Crystal & Space group & Method & Result \\
\hline
BeNiScO4 & Pnma & r²SCAN+U & heat of formation -2.60 eV atom⁻¹ \\
barium hafnium oxide (Ba$_{3}$HfO$_{5}$) & P4/nmm, tetragonal & r2SCAN & calculated VBM–CBM gap 2.23 eV \\
titanium copper silicide (TiCu$_{3}$Si$_{3}$) & C2/m, monoclinic & r2SCAN & calculated VBM–CBM gap 0.00 eV \\
sodium thallium bromide (NaTlBr$_{4}$) & P2$_{1}$2$_{1}$2$_{1}$, orthorhombic & r²SCAN+rVV10 & heat of formation -0.97 eV atom⁻¹ \\
copper selenide (Cu$_{5}$Se$_{3}$) & P4$_{2}$/mnm, tetragonal & HSE06+D3 & calculated VBM–CBM gap 0.00 eV \\
chromium silver germanide (CrAgGe$_{2}$) & Pmm2, orthorhombic & r2SCAN & volume 19.2 A^3/atom \\
monoclinic Ag2RhHfO5 & P21 & r2SCAN & theoretical density 8.36 g/cm3; energy relative to competing phases 67 meV per atom; cohesive energy (E$_{coh}$) 5.10 eV atom⁻¹; electronic density of states at the Fermi level N(E$_{F}$) 0.12 per eV per atom \\
hafnium manganese boride (HfMnB$_{4}$) & Cmmm, orthorhombic & r²SCAN+DMFT at 600 K with a fixed double counting, paramagnetic & band gap of the paramagnetic state from DMFT 0.0 eV; DMFT mass enhancement 1/Z 1.29; Sommerfeld coefficient γ per formula unit from DMFT 6.8 mJ/(mol K²); maximum instantaneous local moment along a single axis (DMFT) 1.80 μB; DMFT persistent local moment 0.30 μB \\
tantalum cobalt arsenide (TaCo$_{2}$As$_{3}$) & Pnma, orthorhombic & r²SCAN+rVV10 & calculated VBM–CBM gap 0.00 eV \\
manganese platinum boride (MnPt$_{2}$B) & Cmcm, orthorhombic & r2SCAN & shear modulus G 56 GPa; E-modulus 153 GPa \\
nickel manganese sulfide (NiMnS$_{2}$) & R$\bar{3}$m, rhombohedral & r²SCAN+rVV10 & volume 15.3 A^3/atom \\
strontium titanium silicide (SrTi$_{2}$Si$_{2}$) & I4/mmm, tetragonal & r2SCAN & largest local moment 0.69 μB; magnetization 0.00 T; abs((N_↑ − N_↓)/(N_↑ + N_↓)) at E$_{F}$ 0.00 %; magnetic energy difference ΔE = E$_{other}$ − E$_{FM}$ (lowest-energy other order) -6.3 meV per magnetic atom \\